Formula; Space group; Case; Theory; Remark; Formation enthalpy [eV]
Ba₂LaCu₂TaO₈; P4/mmm; neutral interstitial H (Hᵢ), 28-site supercell, all Δμ = 0 relative to the elemental phases; DFT (r2SCAN); doubtful: it includes the strain energy of another functional's geometry; 3.46
ordered W₀.₇₅Mo₀.₂₅; Cmmm; neutral interstitial C (Cᵢ), W-rich environment, 36 atoms per supercell; PET-OMAD-S (machine-learned potential); -; 1.51
orthorhombic LiTiPO₅; -; neutral O monovacancy (VO) (site 1 of 4), 32-site supercell, all Δμ = 0 relative to the elemental phases; DFT (PBE); doubtful: it includes the strain energy of another functional's geometry; 4.14
Ta₅NbC₃; P1; neutral Ta monovacancy (VTa) (site 2 of 5), 36-site supercell, all Δμ = 0 relative to the elemental phases; DFT (PBEsol); -; 5.65